Task: estimate the transition-state theory on optB88-vdW//r2SCAN+rVV10 result for MoO2Cl2 adsorbed on a full inhibitor layer of butanethiol (bound by BuSH → C4H9S* + H*; 0.8 per nm²) on HfO₂ (amorphous, bare surface) (1.19 nm² cell, gas at 10 Pa) (remark: not checked against measurements; one patch of a glass that a learned potential made; with estimated vibrations).
Answer: log10 of the equilibrium fractional coverage by the intact molecule at 400 °C, ignoring reactions 0.0

Q: What does RPBE + transition-state theory with r2SCAN vibrations give for cobalt disilicide (CoSi₂) in #225 (stoichiometric crystal) (remark: the same calculation in r2SCAN missed its lab check on diffusion in compounds; a lower path may exist)?
A: The Ea of the net-transport (non-tracer) diffusivity of Co at 300 °C is 2.93 eV.

Task: estimate the DFT-r2SCAN result for Heusler Cu2HfAl in Fm-3m (r2SCAN structure).
Answer: Fermi velocity averaged over the Fermi surface 8.19 ×10⁵ m/s

Task: estimate the detailed balance with unit sticking on RPBE//rev-vdW-DF2 result for SiI₃CH₃(ads) on HfSi(210) (Si-term., b < c < a) (remark: the same calculation in rev-vdW-DF2 missed its lab check on binding energies; an adsorbate has partly split; some starts fell apart, so it may be short-lived).
Answer: log10(kd/s⁻¹) for desorption at 200 °C 9.6, log10(kd/s⁻¹) for desorption at 300 °C 10.9 and log10(kd/s⁻¹) for desorption at 400 °C 11.7